- Zn2La [Fd-3m], H_i⁰, supercell of 24 atoms: LAK density of states within about 0.4 eV of the Fermi level 0.486 states/eV per atom
- (001) Pd2SiGe surface [P2_1], slab thickness = 21.4 Å: DFT-PBE mean distance to the nearest neighbour 2.467 Å, distance between the film's outermost nuclei 20.27 Å, shortest distance between two atoms 2.370 Å
- trirutile Li2TiF6: DFT-PBE lattice constant a 4.719 Å, lattice constant c 9.059 Å [experimental value: a = 4.63 Å (trirutile)]
- CuIn5O8 [F-43m], V_In⁰ (6-fold site), pure-element reservoirs, 28-atom supercell: MACE-MPA-0 (machine-learned potential) defect formation energy 3.61 eV
- AgAl [P-6m2], Si_Al, 5.56% Si doping, -0.8% biaxial strain in the (0001) plane: PBE+D4 density of states within about 0.4 eV of the Fermi level 0.254 states/eV per atom
- CoCu2 [Fm-3m], (110) surface, 3.9 Å film: DFT-PBEsol (remark: doubtful: it includes the strain energy of another functional's geometry) surface energy 1.78 J/m²
- In2AlN3 [Cm], V_N⁰ (site 4 of 6), pure-element reservoirs, 24-atom supercell: DFT-r2SCAN defect formation energy 1.67 eV
- (110) GaSb surface, slab thickness = 12.8 Å: DFT (LDA) calculated smallest direct gap 0.681 eV [experimental value: bulk GaSb (sphalerite, F-43m): band gap 0.68 eV (298 K)]
- Mg2HgZnTe4 [R3m]: RPBE calculated band gap 0.90 eV
- (001) IrCoSi2 surface [P2_1], slab thickness = 4.6 Å: DFT-PBEsol (remark: doubtful: the k-mesh, or the interpolation on it, may be too coarse) work function 4.79 eV
- (110) zinc-blende GaN surface, slab thickness = 9.7 Å: DFT-PBE electron affinity 4.28 eV [experimental value: GaN (P63mc): electron affinity 4.1 eV]
- W2Mo2SeTe7 [Pm]: r²SCAN+D3(BJ) lattice constant a 6.218 Å, lattice constant b 3.465 Å, lattice constant c 14.11 Å
- Au2In2SnSb [Pmm2], Ag_In (site 1 of 4), sublattice concentration 1/8: DFT-PBEsol lattice constant a 4.634 Å, lattice constant b 4.695 Å, lattice constant c 13.23 Å, mean distance from the doped site to its 10 nearest neighbours 3.100 Å, change in volume per atom -1.441 %
- Na7LiB4O10 [P1]: MACE-MPA-0 (machine-learned potential) shear modulus (Hill average) 18.25 GPa, Young's modulus (Hill average) 48.41 GPa, highest zone-centre vibration of the computed cell 1312 cm⁻¹, energy of mixing from Na4B2O5 and Li4B2O5 in the C2/c structure 10.82 meV/atom, Poisson's ratio (Hill average) 0.326, longitudinal speed of sound in a polycrystal 5.432 km/s
- Sn3S5Se [R3], sheet, 2 layers: PET-OMat-S+D3(BJ) (machine-learned potential) cleavage energy 0.34 J/m²
- Na3Ag2Cl5 [C2/m], (100) surface, 17.2 Å film: DFT-PBE electron affinity 4.27 eV